Calculated properties

non-crystalline B2O3-CaO-SiO2 (molar ratio 52.7:32.1:15.3); r2SCAN+rVV10 (remark: a learned potential made the glass); ρ 2.362 g/cm³; elastic modulus (E) 51.5 GPa; average cation coordination number 3.98; mean bond length 1.769 angstrom; formation energy -2.77 eV per atom
amorphous Fe76Ni14Hf10; DFT (r2SCAN) (remark: a learned potential made the glass); ρ 8.942 g/cm³; mean coordination number 12.5; mean bond length 2.626 angstrom; formation energy 0.0353 eV per atom